* CsNa2PO4 [I-42m]: PET-MAD-S 1.6 (machine-learned potential) frequency of the lowest Γ-point optical mode (negative values denote imaginary frequencies) 77.65 cm-1
* LaNiO6I [P312]: DFT (PBEsol) frequency of the lowest Γ-point optical mode (negative values denote imaginary frequencies) 120.0 cm-1
* Ni3Fe2Co2 [#44]: MEAM (force field) frequency of the lowest Γ-point optical mode (negative values denote imaginary frequencies) 45.95 cm-1
* SrCu2CdSb2 [#164]: DFT (PBEsol) frequency of the lowest Γ-point optical mode (negative values denote imaginary frequencies) 49.91 cm-1
* Tl5AgO2Te [P4/mmm]: MACE-MPA-0 (machine-learned potential) frequency of the lowest Γ-point optical mode (negative values denote imaginary frequencies) -166.2 cm-1
* CoCu4Ag4 [#139]: DFT (PBEsol) (remark: not the ground state) frequency of the lowest Γ-point optical mode (negative values denote imaginary frequencies) 87.35 cm-1
* C4H10Se [P21], at 1 GPa: rVV10 frequency of the lowest Γ-point optical mode (negative values denote imaginary frequencies) 40.65 cm-1
* Cu5Pt7 [#156]: EAM (force field) frequency of the lowest Γ-point optical mode (negative values denote imaginary frequencies) 19.17 cm-1
* RhGa2 [P4/mmm]: MACE-MPA-0 (machine-learned potential) frequency of the lowest Γ-point optical mode (negative values denote imaginary frequencies) 78.42 cm-1
* Mg2AgAuSe4 [#65]: MACE-MPA-0 (machine-learned potential) frequency of the lowest Γ-point optical mode (negative values denote imaginary frequencies) 24.91 cm-1
* MgAsF5 [#71]: PET-MAD-S 1.6 (machine-learned potential) frequency of the lowest Γ-point optical mode (negative values denote imaginary frequencies) -309.8 cm-1
* Ni7Pt2 [#189]: r2SCAN meta-GGA (remark: doubtful: the result may have an error that comes from the set-up or the analysis) frequency of the lowest Γ-point optical mode (negative values denote imaginary frequencies) -387.2 cm-1
* NaGaGeO4 [#82]: MACE-MPA-0 (machine-learned potential) frequency of the lowest Γ-point optical mode (negative values denote imaginary frequencies) 118.0 cm-1
* Pd3Au8 [#12]: SevenNet-0 (machine-learned potential) frequency of the lowest Γ-point optical mode (negative values denote imaginary frequencies) 33.71 cm-1
* Mg6CuGa2 [P-62m]: HISS frequency of the lowest Γ-point optical mode (negative values denote imaginary frequencies) 68.74 cm-1
* AgIn4AlSe8 [#111]: DFT (PBEsol) frequency of the lowest Γ-point optical mode (negative values denote imaginary frequencies) 34.43 cm-1
* CsCuSe [#63]: r2SCAN meta-GGA frequency of the lowest Γ-point optical mode (negative values denote imaginary frequencies) 22.42 cm-1
* Rb6H4ClF [#12]: r2SCAN+D3(BJ) frequency of the lowest Γ-point optical mode (negative values denote imaginary frequencies) 42.34 cm-1, ε∞ (isotropic average) 2.482, isotropically averaged refractive index n(λ → ∞) 1.575
* NbMoN2 [Pmma]: MACE-MPA-0 (machine-learned potential) frequency of the lowest Γ-point optical mode (negative values denote imaginary frequencies) 66.72 cm-1
* Sc3PbO [#221]: DFT (PBEsol) frequency of the lowest Γ-point optical mode (negative values denote imaginary frequencies) 133.2 cm-1
* BaMg2Si2O7 [#15]: HSE06 hybrid DFT frequency of the lowest Γ-point optical mode (negative values denote imaginary frequencies) 56.00 cm-1
* RbUO3Cl [#11], uniaxially strained by +1% along [100]: r2SCAN meta-GGA frequency of the lowest Γ-point optical mode (negative values denote imaginary frequencies) 38.93 cm-1, ε∞ (isotropic average) 3.311, isotropically averaged refractive index n(λ → ∞) 1.820
* MoCo2Cu [#139]: DFT (PBEsol) frequency of the lowest Γ-point optical mode (negative values denote imaginary frequencies) 163.4 cm-1
* Hf4AuCu2Ga [#166]: DFT (PBEsol) frequency of the lowest Γ-point optical mode (negative values denote imaginary frequencies) 57.80 cm-1